Q: What does r2SCAN meta-GGA give for an O atom (bonded to 1 Ga and 3 Zn; to 1 Ga and 2 Zn without the defect; 3.68 Å from the defect) at an O vacancy holding two H (charge +2; as one H on metal and a hydroxyl; the missing O was bonded to 1 In, 1 Ga and 2 Zn; nearest metals Ga at 1.8 Å, Zn at 2.1 Å, In at 2.3 Å, Zn at 2.5 Å and Zn at 3.3 Å) in non-crystalline InGaZnO4 formed by cooling at 270 kelvin per picosecond (remark: such values missed their lab check; a learned potential made the glass)?
A: The ¹⁷O QCC (C_Q) is -3.93 MHz and the EFG asymmetry parameter η is 0.49.

Task: estimate the transition-state theory on optB88-vdW//r2SCAN+rVV10 result for bis(ethylcyclopentadienyl)ruthenium adsorbed on a full inhibitor layer of butanoic acid (bound by nPrCOOH + OH* → C4H7O2* + H2O; 3.4 per nm²) on amorphous SiO2 with 4.1 OH/nm² (1.45 nm² cell) (remark: not checked against measurements; one patch of a glass that a learned potential made; the slab has a lower form; with estimated vibrations).
Answer: activation energy for molecular desorption from the Arrhenius equation at 250 °C 1.05 eV, log10 of the molecular desorption rate constant in s⁻¹ at 150 °C 5.7, log10 of the molecular desorption rate constant in s⁻¹ at 250 °C 8.1 and log10 of the molecular desorption rate constant in s⁻¹ at 350 °C 9.7

Q: What does ωB97M-V//r2SCAN+rVV10 give for the reaction O-H* + Ir(acac)3 → O-Ir(acac)2* + Hacac (first ligand exchange) on monoclinic HfO2(-111) ALD starting surface with 2.3 terminal hydroxyls and 2.3 bridging hydroxyls (OH) per nm² (1.31 nm² cell) (remark: not checked against measurements)?
A: The E_des of the gaseous product is 2.11 eV.

Task: estimate the transition-state theory on HSE06-D3(BJ)//r2SCAN+rVV10 result for the reaction OH* + aniline → NHPh* + H2O on Si(100)-(2×1), with one OH and one H on each dimer, and every OH on the same side of the row (1.18 nm² cell, gas at 10 Pa) (remark: r2SCAN+rVV10 missed its lab check on sticking probabilities; with estimated vibrations).
Answer: log10 of the net rate per site in s⁻¹ at 150 °C, ignoring competing reactions -11.1, log10 of the net rate per site in s⁻¹ at 250 °C, ignoring competing reactions -9.3, log10 of the net rate per site in s⁻¹ at 350 °C, ignoring competing reactions -8.1 and log10 of the net rate per site in s⁻¹ at 450 °C, ignoring competing reactions -7.2

Q: What does r2SCAN ΔSCF on r2SCAN+rVV10 geometries give for a Cl atom (bonded to 3 Ru of the surface) of reacted WOCl4 (split into Cl3OW (on O and Ru) and Cl (on Ru)) on Ru(0001), with a quarter layer of O in hcp hollows (2×2) (coverage 0.99 per nm²) (remark: not checked against measurements; other products may be lower)?
A: The Cl 2p3/2 binding energy shift relative to Cl bonded to W in gas-phase WOCl4 (work function of the adsorbate-free surface added) is -2.38 eV, the ΔBE_initial(Cl 2p3/2) vs. Cl bonded to W in WOCl4(g), with Φ of the adsorbate-free surface added is 0.44 eV and the final-state contribution to the Cl 2p3/2 core-level shift relative to Cl bonded to W in gas-phase WOCl4, with the work function of the adsorbate-free surface added is -2.82 eV.